[rev-vdW-DF2] one Zr atom replacing one Si atom 5.1 Å under the Si-terminated (011) face of PtSi, lattice constants ordered b < a < c (remark: this method missed its lab check on pure metals): Zr-for-Si substitution energy vs. solid zirconium and silicon = 0.31 eV
[DD-PBE0 on HSE06 geometries] zinc oxide, interstitial nitrogen atom, charge 0, spin 1/2, about Cs symmetry, nucleus: Zn with 4 O at 1.93 to 1.97 Å, 2.69 Å from the atom with the most spin, mean of 2 alike (remark: the isotropic part lacks core polarization): ⁶⁷Zn Fermi contact parameter a = 11.7 MHz, axial hyperfine parameter b(⁶⁷Zn) (where A∥ = a + 2b) = 2.17 MHz